Simulation summary

| Compound | System | Functional | Remark | Vertical level above valence band of Al0.25Ga0.75N (charge +2 to +1) [eV] | Relaxation energy after the vertical transition (charge +2 to +1) [eV] | Mass-weighted displacement ΔQ between the charge states (+2/+1) [amu^½ Å] |
|---|---|---|---|---|---|---|
| Al vacancy near the SiO2/Al0.25Ga0.75N interface, polar faces of Al0.25Ga0.75N | at 3.1 Å into Al0.25Ga0.75N off interface 1, the Al0.25Ga0.75N (0001) metal-polar face bordering SiO2, with bonds to 4 N | HSE06 | one site in one model; a metastable level; the defect moves or rebonds away from this site; a broken-symmetry spin state; this method missed its lab check; includes rebonding | 2.44 | 1.84 | 10.8 |